According to HSE06, K on the Zn site in ZnInGaO4 [No. 160] (remark: a lower state may be missing; a charge may not be stable; the carriers may be the host's own; the host's gap may be too narrow; not checked against measurements) has a transition level above valence band (+1/0) of 0.02 eV and a transition level below conduction band (+1/0) of 3.02 eV.